First-principles data

rVV10 run on InSbSSe2 (P3m1), +3% shear strain between [11-20] and [1-100] finished: strain energy = 1.034 meV atom⁻¹, σ_shear = 0.368 GPa